Calculated properties

## BaPtSi3 (I4mm)
DFT-r2SCAN results
cell volume per atom: 19.7 Å³/atom

## Ba3O9Ti2Zr (P4/mmm), under biaxial strain of -3% in the (100) plane
DFT-PBEsol results
remark: doubtful
hole effective mass mh* harmonically averaged over directions: 1.236 m0
elastic strain energy: 29.71 meV per atom

## Al2GaInN4 (P-4m2)
PW91 results
computed direct band gap: 1.637 eV

## Co2ZrSi6 (P-3m1)
PET-OMat-S (machine-learned potential) results
C44: 86.12 GPa

## Ta4VCN4 (Cm)
DFT-r2SCAN results
minimum first-shell coordination distance d_min of C: 2.177 Å
first-shell C bond distance (max.): 2.240 Å

## Hg2MgSe6Zn3 (P31m)
PET-OMat-S+D3(BJ) (machine-learned potential) results
C44: 16.81 GPa
polycrystalline Poisson's ratio ν (Hill average): 0.341
longitudinal acoustic velocity (polycrystalline average): 3.634 km s⁻¹
shear sound speed (polycrystalline): 1.784 km s⁻¹
θD from elastic constants: 203.1 K

## AlGa2P2Sb (P3m1)
MACE-MPA-0 (machine-learned potential) results
modulus of rigidity (Hill average): 32.76 GPa
VRH-averaged elastic modulus E: 84.92 GPa
C11: 114.3 GPa
C12: 44.72 GPa
C13: 42.71 GPa
C33: 138.0 GPa

## ordered Si1.5Ge0.5C (P3m1)
PET-OMat-S (machine-learned potential) results
cell volume per atom: 13.3 Å³/atom